ordered K1.5Li1.5P0.5As0.5 in #160 by HSE06@PBE → computed minimum vertical band gap 1.928 eV
Ga5AlP6 in #156, sheared by +2.25% between the [0001] and [1-100] axes by HSE06@PBE → computed minimum vertical band gap 2.505 eV
ordered WS1.5Te0.5 in #156 by r2SCAN → computed minimum vertical band gap 1.143 eV
ordered Zr0.5Ti0.5PdSn in #115, at 2 gigapascals by HSE06 → computed minimum vertical band gap 0.782 eV